DFT results

BaNi2SiO6 (space group P1, no. 1)
functional: r2SCAN+U
largest atomic moment: 1.69 μB
magnetisation: 0.00 T
lead of parallel spins over the best other order: -4 meV per magnetic atom

SrRu2O4 (space group I41/amd)
functional: r²SCAN
largest atomic moment: 1.25 μB
magnetisation: 0.46 T

La2CuFeO5 (space group P-6m2)
functional: r2SCAN+U
largest atomic moment: 3.77 μB
magnetisation: 0.00 T
lead of parallel spins over the best other order: -104 meV per magnetic atom

A-site-ordered perovskite CaCu3Fe4O12 (space group Im-3, no. 204)
functional: r2SCAN+U
largest atomic moment: 3.82 μB
magnetisation: 0.00 T
size of the spin polarisation at Fermi level: 0.00 %
lead of parallel spins over the best other order: -31 meV per magnetic atom